{"formula": "Mg2ZnO3", "sg": "I4/mmm", "case": "+1.6% uniaxial strain along [100], other dimensions held", "xc": "SevenNet-0 (machine-learned potential)", "elastic strain energy [meV atom⁻¹]": 2.065, "axial stress under uniaxial loading (tensile positive) [GPa]": 4.188}
{"formula": "Al3 Ga3 Zr2", "sg": "I-4m2, No. 119", "case": "+1.6% equibiaxial strain in (001)", "xc": "PET-OMAD-S (machine-learned potential)", "elastic strain energy [meV atom⁻¹]": 4.835, "mean in-plane stress σ∥ (positive = tensile) [GPa]": 2.853}
{"formula": "graphite (C)", "sg": "P6_3/mmc, No. 194", "case": "-1% equibiaxial strain in (0001)", "xc": "r2SCAN+rVV10", "elastic strain energy [meV atom⁻¹]": 7.420, "mean in-plane stress σ∥ (positive = tensile) [GPa]": -13.58}
{"formula": "layered perovskite Sr2MoO4", "sg": "I4/mmm, No. 139", "case": "-0.8% equibiaxial strain in (100)", "xc": "SevenNet-l3i5 (machine-learned potential)", "elastic strain energy [meV atom⁻¹]": 1.362, "mean in-plane stress σ∥ (positive = tensile) [GPa]": -1.798}
{"formula": "SiO2", "sg": "Fd-3m", "case": "+2% biaxial strain in the (110) plane", "xc": "GGA-PBE", "elastic strain energy [meV atom⁻¹]": 10.37, "mean in-plane stress σ∥ (positive = tensile) [GPa]": 4.954}
{"formula": "zinc-blende ZnS", "sg": "F-43m", "case": "-1.2% biaxial strain in the (001) plane", "xc": "Stillinger-Weber (force field)", "elastic strain energy [meV atom⁻¹]": 1.698, "mean in-plane stress σ∥ (positive = tensile) [GPa]": -1.216}
{"formula": "Cd2 S1 Se1", "sg": "P-4m2, No. 115", "case": "[100], [001] shear strain component = +3.6%", "xc": "Stillinger-Weber (force field)", "elastic strain energy [meV atom⁻¹]": 4.326, "tangential stress [GPa]": 1.475}
{"formula": "Al2NP", "sg": "R3m", "case": "+1% uniaxial strain along [1-100]", "xc": "r²SCAN", "elastic strain energy [meV atom⁻¹]": 0.764, "axial stress under uniaxial loading (tensile positive) [GPa]": 1.727}
{"formula": "Ge1 Hg1 Te2", "case": "freestanding sheet, ε_biax = -1.2% in plane", "xc": "CHGNet 0.3.0 (machine-learned potential)", "elastic strain energy [meV atom⁻¹]": 0.634, "mean in-plane stress (σxx + σyy)/2 (negative in compression) [N/m]": -0.251}
{"formula": "Ni3 Pd2 Pt3 Si4", "sg": "Pm, No. 6", "case": "ε_[001] = +0.5%, uniaxial", "xc": "MACE-MPA-0 (machine-learned potential)", "elastic strain energy [meV atom⁻¹]": 0.153, "axial stress under uniaxial loading (tensile positive) [GPa]": 0.748}
{"formula": "Ge1 Mg2 S4 Zn1", "sg": "P4mm, No. 99", "case": "[100], [001] shear strain component = +4.5%", "xc": "PET-OMAD-S (machine-learned potential)", "elastic strain energy [meV atom⁻¹]": 4.403, "tangential stress [GPa]": 1.762}
{"formula": "GaAlSb2", "sg": "P-4m2", "case": "+1% uniaxial strain along [110]", "xc": "PET-OMat-S (machine-learned potential)", "elastic strain energy [meV atom⁻¹]": 0.589, "axial stress under uniaxial loading (tensile positive) [GPa]": 0.597}
{"formula": "cubic Ca2Ge", "case": "+1.5% equibiaxial strain in (001)", "xc": "GGA-PBE", "elastic strain energy [meV atom⁻¹]": 3.498, "mean in-plane stress σ∥ (positive = tensile) [GPa]": 1.267}
{"formula": "Ga4TeSe3", "sg": "P3m1", "case": "-0.5% biaxial strain in the (0001) plane", "xc": "PET-OMat-S+D3(BJ) (machine-learned potential)", "elastic strain energy [meV atom⁻¹]": 0.420, "mean in-plane stress σ∥ (positive = tensile) [GPa]": -0.525}
{"formula": "Mo1 S1 Se1", "sg": "C2/m, No. 12", "case": "+2% equibiaxial strain in (100)", "xc": "SevenNet-0+D3(BJ) (machine-learned potential)", "elastic strain energy [meV atom⁻¹]": 10.19, "mean in-plane stress σ∥ (positive = tensile) [GPa]": 4.234}
{"formula": "Ge3 Si7", "sg": "R3m, No. 160", "case": "-0.8% equibiaxial strain in (010)", "xc": "PET-OMAD-S (machine-learned potential)", "elastic strain energy [meV atom⁻¹]": 1.345, "mean in-plane stress σ∥ (positive = tensile) [GPa]": -1.321}
{"formula": "monoclinic WO3", "sg": "P2_1/c, No. 14", "case": "-1.6% equibiaxial strain in (001)", "xc": "GGA-PBEsol", "elastic strain energy [meV atom⁻¹]": 1.728, "mean in-plane stress σ∥ (positive = tensile) [GPa]": -1.168}
{"formula": "K1 La1 O6 Sn2", "sg": "P4/mmm, No. 123", "case": "[110], [001] shear strain component = +6.75%", "xc": "GGA-PBEsol", "elastic strain energy [meV atom⁻¹]": 14.73, "tangential stress [GPa]": 5.314}
{"formula": "Ta2NbC3", "sg": "Immm", "case": "+5.4% shear strain between [100] and [010]", "xc": "PET-OMat-S (machine-learned potential)", "elastic strain energy [meV atom⁻¹]": 14.30, "tangential stress [GPa]": 7.844}
{"formula": "Mg3CdZn2O6", "sg": "Cm", "case": "+3% uniaxial strain along [010], other dimensions held", "xc": "GGA-PBEsol", "elastic strain energy [meV atom⁻¹]": 5.860, "axial stress under uniaxial loading (tensile positive) [GPa]": 5.157}
{"formula": "Nb1 P4 Ta1", "sg": "Cm, No. 8", "case": "ε_[100] = +3.6%, uniaxial", "xc": "AM05", "elastic strain energy [meV atom⁻¹]": 20.71, "axial stress under uniaxial loading (tensile positive) [GPa]": 11.66}
{"formula": "Bi1 S2 Tl1", "sg": "R-3m, No. 166", "case": "ε_[11-20] = -2.4%, uniaxial", "xc": "GGA-PBEsol", "elastic strain energy [meV atom⁻¹]": 2.754, "axial stress under uniaxial loading (tensile positive) [GPa]": -1.377}
{"formula": "Al1 As2 Ga3 P2", "sg": "Pmm2, No. 25", "case": "ε_[001] = +2%, uniaxial", "xc": "PET-OMat-S (machine-learned potential)", "elastic strain energy [meV atom⁻¹]": 2.280, "axial stress under uniaxial loading (tensile positive) [GPa]": 1.666}
{"formula": "wurtzite InSb", "sg": "P63mc", "case": "+2% biaxial strain in the (0001) plane", "xc": "AM05", "elastic strain energy [meV atom⁻¹]": 7.919, "mean in-plane stress σ∥ (positive = tensile) [GPa]": 1.654}